Calculated properties

[PET-MAD-S 1.6 (machine-learned potential)] Ca3Mg2Al7 in C2/m, (100) surface plane, slab thickness = 9.2 Å: surface energy = 0.88 J/m²